| crystal | system | method | remark | result |
|---|---|---|---|---|
| pristine NiAl(110) | ordered monolayer of the phosphonic acid C10H6F17O3P (R-PO(OH)2 → RPO3H* + ½ H2, R = 1H,1H,2H,2H-perfluorodecyl), 1-molecule cell, 2.89 molecules/nm² | optB88-vdW on rev-vdW-DF2 geometries | this kind of calculation missed its lab check; such changes were mostly too negative; noisy by about 0.05 eV | work function shift ΔΦ on coating -0.05 eV |
| pristine AlN(10-10) | ordered monolayer of the sulfonic acid C8H18O3S (R-SO3H → RSO3* + H*, R = octyl, H* on a surface anion), 2-molecule cell, 4.32 molecules/nm² | r²SCAN+rVV10 on rev-vdW-DF2 geometries | this kind of calculation missed its lab check; such changes were mostly too negative | coating-induced vacuum level shift without band bending -0.59 eV |